First-principles data

Calculations on ordered Cd0.5Hg0.5S (space group P3m1, #156) (P3m1 ordering, 33% unlike pairs) with DFT-PBEsol yield a ΔH_f of -0.43 eV atom⁻¹.

Calculations on Ta2NbWS8 (space group P2/m, #10) with DFT-r2SCAN (remark: doubtful: it includes the strain energy of another functional's geometry) yield a ΔH_f of -0.91 eV atom⁻¹.

Calculations on Ta3VC4 (space group C2/m, #12) with LAK (remark: doubtful: it includes the strain energy of another functional's geometry) yield a ΔH_f of -0.62 eV atom⁻¹.

Calculations on Fe3Co2Pt (space group P-3m1, #164) with DFT-PBE yield a ΔH_f of -0.05 eV atom⁻¹.

With DFT-PBE, we obtain for PbCdSSe (space group Pmm2, #25) a ΔH_f of -0.47 eV atom⁻¹.

With BLYP, we obtain for Sn2GeSi (space group P-4m2) a ΔH_f of 0.10 eV atom⁻¹.

With MACE-MPA-0 (machine-learned potential), we obtain for Ag3Cu3Al2 (space group R-3m, #166) a ΔH_f of -0.05 eV atom⁻¹.

With PET-OMat-S+D3(BJ) (machine-learned potential), we obtain for ZrWAg2S4 (space group P3m1, #156) a ΔH_f of -0.71 eV atom⁻¹.